At the r²SCAN level, a (110)-oriented surface of disilicon dinitride oxide (Si2ON2) (Ima2, no. 46) shows a specific surface energy of 2.26 J m-2.
According to r²SCAN, a (100)-oriented NaBa4B3N6 surface (Im-3m, no. 229) has a specific surface energy of 0.79 J m-2.